Calculated properties

DFT-r2SCAN run on Mg on Ga's site with added H near the interface of Si3N4 on the polar faces of GaN, Ga-face GaN(0001)/Si3N4, interface no. 1, 5.9 Å on the GaN side (remark: one site in one model; not checked against measurements) finished: binding energy (positive if bound) relative to a free H atom (Fermi level at the VBM of GaN) = 3.38 eV, binding energy (positive if bound) relative to a free H atom (Fermi level at mid-gap of GaN) = 2.20 eV, binding energy (positive if bound) relative to a free H atom (Fermi level at the CBM of GaN) = 1.02 eV
DFT-r2SCAN run on nitrogen substituting for oxygen together with added hydrogen near the amorphous SiO2/amorphous InGaZnO4 interface, 3.0 Å into the a-InGaZnO4 from interface 1 (remark: one site in one model; includes a wider rearrangement of the stack; an unsure charge correction; the passivant doesn't stay bonded at the defect; not checked against measurements) finished: binding energy (positive if bound) relative to a free H atom (charge +5 before and after) = 3.08 eV, binding energy (positive if bound) relative to a free H atom (Fermi level at the VBM of amorphous InGaZnO4) = 4.78 eV, binding energy (positive if bound) relative to a free H atom (Fermi level at mid-gap of amorphous InGaZnO4) = 4.03 eV
DFT-r2SCAN run on P on Ge's site with added H near the interface of pseudomorphic Si0.5Ge0.5 on Si(001), 3.5 Å from interface 1 on the Si0.5Ge0.5 side (remark: one site in one model; not checked against measurements) finished: binding energy (positive if bound) relative to a free H atom (charge +1 before and after) = 0.77 eV
DFT-r2SCAN run on a Si vacancy with added H near the interface of HfO2 on Si(001), 3.1 Å into the Si from interface 1, the upper (001) face of Si against HfO2 (remark: one site in one model; includes a wider rearrangement of the stack; not checked against measurements) finished: binding energy (positive if bound) relative to a free H atom (charge 0 before and after) = 2.87 eV, binding energy (positive if bound) relative to a free H atom (Fermi level at the CBM of Si) = 3.09 eV